Compound, Symmetry, Theory, Energy per atom referenced to the Pn-3m structure [meV per atom]
dicopper oxide, "P4_32_12, no. 96", r2SCAN+rVV10, 143.0